Calculated properties

Crystal; Space group; System; Functional; Workfunction [eV]
AlPt₂Sr (01-12) surface; R-3m; top layer Pt₂Al, then Sr; r²SCAN; 3.42
Ba2Ca2Ni3C5; C2/m; (20-1) surface, ending in Ba over Ni; r²SCAN; 2.19
Os₂YbSi₂ (001) surface; I4/mmm; top layer Si, then 2 Os; r²SCAN; 4.85
Ag₂SrBa (100) surface; Amm2; top layer SrAg, then BaAg; r²SCAN; 2.76
Ti₈GaN₄ (001) surface; I4/m; top layer Ti8GaN4, then Ti8GaN4; r²SCAN; 3.32
YCo3; R-3m; (10-11) surface, ending in Y over Co; r²SCAN; 2.63
Al₂Eu₃P₄ (110) surface; C2/c; top layer AlP, then Eu; r²SCAN; 2.89
Ca4IrO6; R-3c; (10-11) surface, ending in O over 2 Ca; r²SCAN; 2.67
C15 Al₂Eu (111) surface; -; top layer a half-occupied layer of Al, then Eu; r²SCAN; 2.66
La3Pd2ZnIn3; P-62m; (11-21) surface, ending in half a plane of ZnIn over La; r²SCAN; 3.39
L21 GaPd₂Sc (111) surface; -; top layer a half-occupied layer of Ga, then Pd; r²SCAN; 4.64
CuGeAsSe (01-12) surface; R3m; top layer AsSe, then CuGe; r²SCAN; 5.80
Ga₅CoEr (100) surface; P4/mmm; top layer ErCoGa₂, then 3 Ga; r²SCAN; 4.12
Cu₄TiSc (100) surface; P4/mmm; top layer TiCu₂, then ScCu₂; r²SCAN; 4.08
La6SiSe2S3; C2/m; (11-2) surface, ending in La6SiSe2S3 over La6SiSe2S3; r2SCAN+rVV10; 2.45
Sn₃LaS₆ (001) surface; P2₁/m; top layer Sn, then S; r2SCAN+rVV10; 5.13